compound & space group & functional & reflectance (450 nm) [%] & reflectance (550 nm) [%] & reflectance (633 nm) [%] & reflectance (650 nm) [%] \\
\hline
orthorhombic MgPd$_{2}$As & #63 & DFT (r2SCAN) & 44 & 49 & 55 & 56 \\
orthorhombic Sc$_{5}$TiCu$_{6}$ & #71 & DFT (r2SCAN) & 34 & 39 & 48 & 50 \\
tetragonal Fe$_{3}$Ir$_{4}$ & #139 & DFT (r2SCAN) & 65 & 67 & 68 & 68 \\
rhombohedral ScHf$_{3}$Mo$_{8}$ & #160 & DFT (r2SCAN) & 62 & 66 & 64 & 64 \\
tetragonal Mg$_{5}$Pd$_{2}$ZnIn$_{2}$ & #127 & DFT (r2SCAN) & 78 & 80 & 82 & 82 \\
monoclinic La$_{2}$Pt$_{6}$Sn & #12 & DFT (r2SCAN) & 48 & 52 & 57 & 58 \\
rhombohedral Sr$_{2}$Rh$_{3}$Ir & #166 & DFT (r2SCAN) & 57 & 70 & 70 & 70 \\
TaNb2Pd & P4mm & DFT (r2SCAN) & 60 & 64 & 66 & 66 \\
rhombohedral AgHf$_{4}$S$_{8}$ & #166 & DFT (r2SCAN) & 34 & 28 & 23 & 23 \\
cubic ScTaFe$_{4}$ & #216 & DFT (r2SCAN) & 56 & 60 & 62 & 62 \\
orthorhombic MgRh$_{2}$Ir & #44 & DFT (r2SCAN) & 69 & 68 & 67 & 67 \\
orthorhombic TaNbRhCu & #47 & DFT (r2SCAN) & 50 & 66 & 70 & 70 \\
tetragonal Y$_{2}$Pd$_{5}$Cu$_{2}$Zn & #127 & DFT (r2SCAN) & 54 & 60 & 61 & 61 \\
trigonal TiW$_{2}$ & #164 & DFT (r2SCAN) & 51 & 52 & 55 & 56 \\
orthorhombic Sr$_{3}$Ru$_{2}$Sn$_{7}$ & #65 & DFT (r2SCAN) & 47 & 46 & 48 & 49 \\
orthorhombic CaY$_{5}$Rh$_{6}$ & #71 & DFT (r2SCAN) & 32 & 44 & 56 & 58 \\
tetragonal ThNiAl$_{4}$Si$_{2}$ & #123 & DFT (r2SCAN) & 57 & 59 & 55 & 56 \\
rhombohedral La$_{3}$MgRh$_{8}$ & #160 & DFT (r2SCAN) & 52 & 57 & 63 & 63 \\
orthorhombic Sr$_{3}$AgGa & #63 & r2SCAN+rVV10 & 48 & 55 & 61 & 61 \\
orthorhombic Y$_{2}$NiPd & #31 & DFT (r2SCAN) & 53 & 56 & 56 & 56 \\
V4FeRu & P4/mmm & DFT (r2SCAN) & 60 & 60 & 59 & 59 \\
tetragonal YRu$_{2}$Zn$_{2}$B & #123 & DFT (r2SCAN) & 45 & 48 & 45 & 43 \\
Ti4Ga3 & P6/mmm & DFT (r2SCAN) & 51 & 54 & 57 & 58 \\
tetragonal RhAl$_{2}$ & #139 & DFT (r2SCAN) & 43 & 42 & 44 & 43 \\